formula & symmetry & system & expt. & theory & result \\
\hline
ordered PbCdS1.5Te0.5 & R3m & - & - & r²SCAN & crystallographic density Dx 5.633 g cm⁻³; average nearest-neighbour interatomic distance 2.707 angstrom; cell length a 4.251 angstrom; length of lattice vector c 48.77 angstrom; average Pb-site bond length (4 nearest neighbors) 2.996 angstrom \\
AsCl4FFr2O & I4mm & -2.4% [001] uniaxial strain & - & HSE06 & crystallographic density Dx 4.185 g cm⁻³; average nearest-neighbour interatomic distance 2.421 angstrom; shortest center-to-vertex distance in the O coordination polyhedron 1.648 angstrom; maximum distance from O to its first-shell neighbors 1.648 angstrom \\
GeInN2Nb4 & P-6m2 & - & - & r²SCAN & crystallographic density Dx 8.190 g cm⁻³; average nearest-neighbour interatomic distance 2.346 angstrom; cell length a 3.229 angstrom; length of lattice vector c 13.19 angstrom; average Nb-site bond length (3 nearest neighbors) 2.176 angstrom \\
Cu2PdSn4 & R-3m & - & - & r²SCAN & crystallographic density Dx 8.243 g cm⁻³; average nearest-neighbour interatomic distance 2.675 angstrom; cell length a 4.277 angstrom; length of lattice vector c 27.02 angstrom; average Pd-site bond length (8 nearest neighbors) 2.736 angstrom \\
ordered GdInSe2.5S0.5 & Cm & - & - & rVV10 & crystallographic density Dx 5.502 g cm⁻³; average nearest-neighbour interatomic distance 2.698 angstrom; cell length a 20.43 angstrom; cell parameter along the b axis 4.212 angstrom; length of lattice vector c 7.291 angstrom; cell angle beta (conventional cell) 110.9 deg \\
Ba2Se6SnTi & Fm-3m & - & - & r²SCAN & crystallographic density Dx 5.439 g cm⁻³; average nearest-neighbour interatomic distance 2.773 angstrom; cell length a 10.38 angstrom; average Se-site bond length (2 nearest neighbors) 2.594 angstrom \\
Pt3Ni2 & C2/m & - & - & r²SCAN & crystallographic density Dx 17.11 g cm⁻³; average nearest-neighbour interatomic distance 2.620 angstrom; cell length a 8.356 angstrom; cell parameter along the b axis 3.821 angstrom; length of lattice vector c 5.879 angstrom; cell angle beta (conventional cell) 133.4 deg \\
cupric oxide (CuO) & I4_1/a & - & CuO (C2/c): density 6.45 g/cm³ (298 K) & r²SCAN & crystallographic density Dx 6.588 g cm⁻³; average nearest-neighbour interatomic distance 1.870 angstrom; cell length a 6.041 angstrom; length of lattice vector c 8.791 angstrom; first-shell ⟨d⟩ at the Cu site 1.891 angstrom \\